Calculated properties

Q: What does DFT-r2SCAN give for H_i at the Σ5 (210)[001] STGB in fcc Cu (1 H/(0.14 nm² GB), tension ⊥ GB, T = 0 K, fixed lateral cell, 30-site bicrystal, min. width 3.6 Å, GB–GB distance 12 Å, ε vs. clean bicrystal length, tension > 0)?
A: The normal stress (at 0% strain) is -2.3 GPa, the normal stress (at 3% strain) is 3.2 GPa, the normal stress (at 6% strain) is 7.7 GPa, the normal stress (at 9% strain) is 11.2 GPa and the normal stress (at 12% strain) is 14.0 GPa.

Q: What does r2SCAN+rVV10 give for tungsten cluster (n = 4) on a bare monoclinic-phase ZrO2(-111) substrate (energetically best arrangement flat on the substrate)?
A: The shortest W-W distance within the cluster is 2.33 Å, the shortest distance to a surface O atom is 2.01 Å, the net Bader charge on the cluster is 0.77 e, the net Hirshfeld spin moment on the cluster is 1.8 μB and the adhesion energy against the free cluster frozen in this shape (positive if bound) is 7.87 eV.

Q: What does rev-vdW-DF2 with HSE06 band edges give for Ba on Al's site in Al7BN8 in Cm (an ordered alloy, on the 4b site with 4 N neighbours at a mean 1.90 Å, with the pure elements as reservoirs) (remark: a lower state may be missing; not converged with the cell's size; not checked against measurements)?
A: The formation energy with Fermi level in mid gap is 5.64 eV and the most stable charge with Fermi level in mid gap is -1 e.

Q: What does DD-PBE0 on HSE06 geometries give for In on Hf's site next to Nb on Hf's site in monoclinic HfO2 in P21/c (charge -1, spin 1/2, about C1 symmetry, nucleus: In with 7 O at 2.12 to 2.39 Å, part of the defect, 3.84 Å from the atom with the most spin) (remark: the isotropic part lacks core polarization)?
A: The isotropic ¹¹⁵In hyperfine coupling a is 94.7 MHz and the axial ¹¹⁵In hyperfine coupling b (A∥ = a + 2b) is 1.89 MHz.

Q: What does r2SCAN+rVV10 with HSE06 band edges give for the Nb_Al defect in Al2SbAs in P-4m2, No. 115 (ordered phase of the alloy)?
A: The highest stable charge is 1 e and the lowest stable charge is 0.00 e.

Q: What does DFT-HSE06 give for the Tc_Ti defect in rutile TiO2 (charge +2, spin 1/2, about C2 symmetry, nucleus: O with 1 Tc at 1.89 Å and 2 Ti at 2.04 to 2.07 Å, 1.89 Å from the atom with the most spin, mean of 4 alike)?
A: The principal ¹⁷O hyperfine value (smallest in size) is 7.60 MHz, the principal ¹⁷O hyperfine value (middle in size) is 14.4 MHz, the principal ¹⁷O hyperfine value (largest in size) is -22.2 MHz and the core-polarization part of the isotropic ¹⁷O hyperfine coupling is 5.04 MHz.

Task: estimate the rev-vdW-DF2//r2SCAN+rVV10 result for the etch step (*NH)2(*O)Si(OH) + H2O(g) + H2O(g) → (*NH)(*O)Si(OH)2 + *NH2 + H2O(g) (H2O breaking the Si-N back bond, with a second H2O as the proton's relay) on a-Si2N2O with coverages of 1.7 nm⁻² for NH2, 3.4 nm⁻² for OH and 3.4 nm⁻² for NH (at the silicon atom that originally has 1.62 and 1.66 Å Si-O bonds and 1.70 and 1.73 Å Si-N bonds, losing the 1.73 Å bond, 1.18 nm² per cell) (remark: r2SCAN+rVV10 missed its lab check on barriers; its edge-sharing tetrahedra may be unusually reactive; one patch of a glass that a learned potential made; one site of one small amorphous model; the surface is metastable, as it has a lower form).
Answer: activation barrier (from the adsorbed state) 1.35 eV, transition-state energy (relative to the separated reactants) -0.05 eV and reverse barrier (from the adsorbed products) 1.31 eV

Q: What does rev-vdW-DF2 give for the step in which adsorbed Al(CH3)2Cl and adsorbed NiCl2 react to give adsorbed Al(CH3)2Cl2 and adsorbed NiCl on Al-terminated NiAl(100) (remark: this method puts whole depositions too far uphill)?
A: The reaction energy (each species adsorbed separately) is 0.36 eV.

Q: What does DD-r2SCAN give for F on O's site next to Sc on Hf's site in HfZrO4 in Pc (an ordered alloy, in its lowest form at each charge) (remark: not checked against measurements)?
A: The relaxation volume (charge 0) is 0.3 Å³, the slope of the formation energy with tensile biaxial strain in the (001) plane (charge 0) is 9 meV/% and the slope of the formation energy with tensile strain under uniaxial stress along [100] (charge 0) is 4 meV/%.

Task: estimate the r2SCAN on rescaled PBEsol geometries result for a freestanding 2.94-nm-thick (100)-oriented thin film of Ni in Fm-3m, No. 225 (17-layer slab).
Answer: density of states at the Fermi level 1.21 states/(eV atom)

Q: What does DFT-r2SCAN give for GaSb in F-43m (under a constant hydrostatic pressure of 8 GPa, in tension along [111], other stresses relaxed, stress and strain counted from the hydrostatic state)?
A: The transverse strain (perpendicular to the load and to [1-10], at 1% tensile strain) is -0.3 %, the transverse strain (perpendicular to the load and to [1-10], at 2.5% tensile strain) is -0.6 %, the transverse strain (perpendicular to the load and to [1-10], at 5% tensile strain) is -1.2 %, the transverse strain (perpendicular to the load and to [1-10], at 7.5% tensile strain) is -1.7 %, the transverse strain (perpendicular to the load and to [1-10], at 10% tensile strain) is -2.1 % and the transverse strain (perpendicular to the load and to [1-10], at 12.5% tensile strain) is -2.6 %.

Q: What does ωB97M-V//ωB97X-D3(BJ) give for the gas-phase dissociation HfCl3(hmds)⁻ → HfCl3 + hmds⁻ (hmds: bis(trimethylsilyl)amido) (remark: not checked against measurements)?
A: The dissociation energy at 0 K is 3.37 eV.

Task: estimate the DFT-r2SCAN result for Cu replacing B in BN (boron nitride) in F-43m (M_tot = 3 μ_B at q = +1, M_tot = 2 μ_B at q = 0) (remark: this method missed its lab check).
Answer: transition level above valence band (+1/0) 0.45 eV and transition level below conduction band (+1/0) 4.54 eV

Q: What does PBEsol ΔSCF on r2SCAN+rVV10 geometries give for an O atom (bonded to H and C, and to Si of the surface) of intact adsorbed EtOH on adsorbate-free Si(111) (2×2) surface with adatoms and rest atoms (coverage = 0.65/nm2) (remark: the real surface's full reconstruction is left out)?
A: The core-level O 1s binding energy (from the vacuum level of the adsorbate-free surface, calibrated to one measured line) is 539.48 eV.

Q: What does DFT-r2SCAN give for interstitial B at the coincidence interface of Si-terminated CoSi2(111) with N-terminated wurtzite AlN(000-1) (most stable interstitial configuration, interfacial area of 1.10 nm² per solute, 9:13 surface-cell matching, rotated 13.9°, strains of 0.7% and 0.7% applied to AlN) (remark: not checked against measurements; an idealized interface, with no sites tried inside the AlN; it's nearly two separate defects in one place; may depend strongly on the coverage)?
A: The segregation energy from its most stable form, which pushes one Co off its site into an interstice, in bulk CoSi2 (negative if bound) is -1.03 eV.

Task: estimate the G0W0@ωB97X-D3(BJ)//ωB97X-D3(BJ) result for gaseous SeCl(OiPr) (name: chloro(isopropoxo)selenium) (remark: not checked against measurements).
Answer: binding energy of occupied level 13 (counted from the highest, with levels of like energy grouped) 21.5 eV, binding energy of occupied level 14 (counted from the highest, with levels of like energy grouped) 22.9 eV, binding energy of occupied level 15 (counted from the highest, with levels of like energy grouped) 25.0 eV, binding energy of occupied level 16 (counted from the highest, with levels of like energy grouped) 25.9 eV and binding energy of occupied level 17 (counted from the highest, with levels of like energy grouped) 31.7 eV

Task: estimate the r2SCAN+rVV10 result for the etch step *Y + *OH + HF(g) + HF(g) → *Y-F + HF(g) + H2O(g) (HF turning OH into H2O, with a second HF as the proton's relay) on hydroxylated bixbyite Y2O3(111), with 3.1 bridging OH per nm² (1.94 nm^2 surface supercell) (remark: not checked against measurements; a barrierless path may exist; a higher saddle may lie on the way; the saddle covers only a later part of the step; the saddle may be that of another motion).
Answer: activation barrier (from the start of the path) 0.12 eV, transition-state energy (relative to the separated reactants) -2.49 eV and overall barrier (largest rise from any state to a later one, desorption included) 1.97 eV

Q: What does harmonic transition-state theory on r2SCAN+rVV10//rev-vdW-DF2 give for the decomposition of adsorbed MoCl5 to adsorbed MoCl4 and adsorbed Cl on silicon-terminated tetragonal MoSi2(112) with 6.5 preadsorbed chlorine atoms per square nanometer (cell cross-section 1.24 nm^2) (remark: the same calculation in rev-vdW-DF2 missed its lab check on clean surfaces' barriers; the barrier may be far too high, as the path may not begin at the reactant's lowest pose; the saddle has no imaginary mode on a rigid slab; the surface itself rearranges; the layer rearranges into a higher form than its reference, and a lower one may exist; may include a further rebuilding of the surface; the saddle is mainly another motion than the bond's breaking; may be too fast, as any rise to the separated fragments isn't counted; further bonds break past the saddle)?
A: The log10 of the reaction probability per collision from the gas (300 °C, if the layer doesn't block it) is -11.2.

Q: What does ωB97M-V//r2SCAN+rVV10 give for the reaction O-H* + CoCp(CO)2 → O-Co(CO)2* + CpH (first ligand exchange) on hydroxylated α-Al2O3(0001), with 15.3 bridging OH per nm² (1.37 nm² cell) (remark: not checked against measurements)?
A: The adsorption energy before reaction (negative if bound) is -0.84 eV and the reaction energy (from the separated reactants to the adsorbed products, before desorption) is 1.81 eV.

Q: What does DFT-PBEsol give for a 6-atom Pd cluster on bare AlN(10-10) (unreacted with the surface) (remark: the same calculation in r2SCAN+rVV10 missed its lab check; a larger cell may hold a lower, longer shape)?
A: The energy of the heaped or upright form less the flat-lying form is 0.29 eV.

Q: What does G0W0@ωB97X-D3(BJ)//ωB97X-D3(BJ) give for gaseous Sb(vinyl) (name: vinylantimony) (remark: not checked against measurements)?
A: The binding energy of occupied level 7 (counted from the highest, with levels of like energy grouped) is 14.1 eV, the binding energy of occupied level 8 (counted from the highest, with levels of like energy grouped) is 15.1 eV, the binding energy of occupied level 9 (counted from the highest, with levels of like energy grouped) is 15.6 eV, the binding energy of occupied level 10 (counted from the highest, with levels of like energy grouped) is 16.4 eV, the binding energy of occupied level 11 (counted from the highest, with levels of like energy grouped) is 17.2 eV and the binding energy of occupied level 12 (counted from the highest, with levels of like energy grouped) is 19.2 eV.

Q: What does RPBE//r2SCAN+rVV10 give for the reaction O(surface) + 2 HCl(g) → 2 Cl(surface) + H2O(g) on SrO-terminated (001) face of tetragonal SrTiO3, bare to begin with, after each of 7.4 O per nm² is replaced by 2 Cl (1.21 nm^2 surface supercell) (remark: not checked against measurements; a rebuilt layer, which a real surface needn't reach)?
A: The mean reaction energy (from zero up to this coverage) is -1.81 eV and the mean reaction energy (from 5.0 per nm² up to this coverage) is -1.07 eV.

Q: What does RPBE//r2SCAN+rVV10 give for the reaction NMe2* → NMe* + CH3* (ligand's decomposition on a metal; following HNMe2 → NMe2* + H) on pristine Co(0001) surface (periodic surface cell, 0.84 nm²) (remark: not checked against measurements)?
A: The reaction energy is -0.27 eV and the reaction energy (to the product, at the best site found) is -0.48 eV.

Task: estimate the HSE06 band edges on the r2SCAN+rVV10 line-up result for the short-circuited TaN(111)/Pca2_1-Hf0.5Zr0.5O2(001)/TaN(111) heterostructure with each electrode terminated by its Ta plane (8 cation planes thick, ordered alloy, rock-salt TaN strained to fit the film, abrupt single-domain model, polarization counted from cubic fluorite, with 1/2 O removed and 1/2 N added for each outermost cation at its top interface, polarized away from the top interface) (remark: this method missed its lab check; an electrode reconstructed).
Answer: electron barrier (interface that the polarization points away from) 1.78 eV, electron barrier (interface that the polarization points toward) 2.27 eV, hole barrier (interface that the polarization points away from) 4.00 eV and hole barrier (interface that the polarization points toward) 3.51 eV